compound, space group, case, method, remark, result
ordered ZrS0.5Se1.5, Cm, -, rVV10, doubtful: it relaxed to a cell whose proportions differ from the given one's by over 8%, cell volume per atom 21 Å³/atom
Li2SnGeS4, Cm, -1.5% biaxial strain in the (100) plane, HSE06 hybrid DFT, -, calculated Eg 2.7 eV